First-principles data

r2SCAN gives monoclinic Cu1 Fe1 Ni2 Pt1 in No. 8 (R3m ordering, 40% unlike pairs) (remark: doubtful: it includes the strain energy of another functional's geometry) an energy per atom referenced to the Pm-ordered phase with 47% unlike pairs of -24.08 meV/atom.